Computed values

- orthorhombic AuAg14Zn [Amm2, no. 38], neutral Au-on-Ag antisite (AuAg) (site 6 of 7), supercell size: 32 atoms: r2SCAN meta-GGA average nearest-neighbor outward relaxation at the defect site -0.002 Å, max. displacement of host atoms 0.053 Å
- TiPt6Ga [P4/mmm], neutral Pt vacancy (next to 8 Pt and 4 Ti), 32-atom cell: r2SCAN meta-GGA average nearest-neighbor outward relaxation at the defect site -0.067 Å, max. displacement of host atoms 0.071 Å